Calculated properties

- amorphous In-Ga-Zn oxide (In:Ga:Zn = 3:1:2), In atom (with a share of the trapped electrons; neighbours O at 2.15, 2.27, 2.36 and 2.39 Å; nearest metal Zn at 2.91 Å; 2.65 Å from the defect) at interstitial H (charge -1; as a hydroxyl; nearest metals Zn at 2.3 Å, Zn at 2.5 Å, In at 2.6 Å, In at 2.6 Å and In at 2.9 Å): LAK ΔSCF on r2SCAN geometries (remark: not checked against measurements; a learned potential made the glass; it may ionize in a larger cell; metals trap two of the electrons, and in HSE06 such forms are almost never as stable as charge +1; without the cell's charged background, about 0.2 eV higher per unit of positive charge) core-level In 3d binding-energy shift (relative to its element's mean in the defect-free film) -0.31 eV
- low-density a-InGaZnO$_{4}$ model with ρ = 5.53 g·cm⁻³, O atom (bonded to 2 In and 1 Ga; 3.35 Å from the defect) at an O vacancy holding one H (charge +1; as H on metal; the missing O was bonded to 1 In and 2 Ga; nearest metals Ga at 1.7 Å, In at 2.2 Å, Ga at 2.5 Å, Zn at 3.0 Å and Ga at 3.5 Å): r2SCAN (remark: such values missed their lab check; a learned potential made the glass) quadrupole coupling C_Q of ¹⁷O 4.51 MHz, field-gradient asymmetry η 0.65